Q: What does GGA-PBEsol give for a (001) slab of ferruccite (BF$_{4}$Na) (6.9 Å film)?
A: The ionization potential is 9.23 eV.

Task: estimate the GGA-PBEsol result for the (100) surface of CoCuSi2 (Pmn21) (10.2 Å film).
Answer: density of states within about 0.2 eV of the Fermi level 0.454 states/eV per atom

Task: estimate the GGA-PBEsol result for a neutral vacant Y site in Al$_{2}$N$_{3}$Y (#164) (24-atom cell, from the pure elements) (remark: doubtful: it includes the strain energy of another functional's geometry).
Answer: defect formation energy 6.90 eV

Q: What does GGA-PBE give for a (001) slab of CsI (#225) (11.5 Å film)?
A: The surface energy is 0.07 J/m².

Task: estimate the optB88-vdW result for a two-dimensional crystal of Ga$_{2}$Se$_{2}$Te (#166) (1 layer).
Answer: work function 5.48 eV

Q: What does PBE+D3(BJ) give for a (11$\bar{2}$0) slab of AsIn$_{2}$N (#156) (3.9 Å film)?
A: The computed band gap is 1.39 eV.

Q: What does r²SCAN give for Ir substituting for Pt in CoPtNiAl3 (C2/m) (1 in 4) (remark: doubtful: it includes the strain energy of another functional's geometry)?
A: The substitution energy is -0.19 eV.

Task: estimate the LDA result for a (11$\bar{2}$0) slab of ordered Cd$_{0.5}$Zn$_{0.5}$O (#160) (5.0 Å film).
Answer: ionization potential 5.95 eV

Task: estimate the revPBE+D3(BJ) result for Ca$_{3}$SSe$_{2}$ (#187).
Answer: hole mass (harmonic mean over directions) 0.625 m_e

Q: What does RPBE give for a (100) slab of AsKMg (#129) (6.9 Å film) (remark: doubtful: it includes the strain energy of another functional's geometry)?
A: The surface energy is 0.52 J/m².

Task: estimate the HSE result for a two-dimensional crystal of ordered PdPtBr$_{3.5}$Cl$_{0.5}$.
Answer: electron affinity 4.42 eV

Task: estimate the HSE result for the (10-10) surface of HgS (P63mc) (10.8 Å film).
Answer: computed smallest direct gap 0.782 eV
As measured, bulk HgS (hexagonal, P3121) has a band gap of 2.0 eV (300 K).

Q: What does PBE+D3 give for B$_{3}$N$_{2}$P (#8)?
A: The computed widest gap near the Fermi level is 1.174 eV and the computed gap between filled and empty levels is 1.174 eV.

Task: estimate the PBE+D4 result for a (100) slab of anti-Ruddlesden-Popper OSb$_{2}$Sr$_{4}$ (#139) (9.9 Å film) (remark: doubtful: it includes the strain energy of another functional's geometry).
Answer: surface energy 0.79 J/m²

Task: estimate the MACE-MPA-0 (machine-learned potential) result for a neutral vacant Al site (site 3 of 5) in Al$_{5}$CuNi (#160) (28-atom cell, from the pure elements).
Answer: defect formation energy 0.76 eV

Q: What does B3LYP give for Al$_{2}$Br$_{8}$InTl (#2) (remark: doubtful: it includes the strain energy of another functional's geometry)?
A: The energy of mixing from TlAlBr4 and InAlBr4 in the C2/m structure is -0.018 meV/atom.